BaTe$_4$O$_9$ (space group C2/c, no. 15) by PBEsol -> E$_f$ -1.4 eV/atom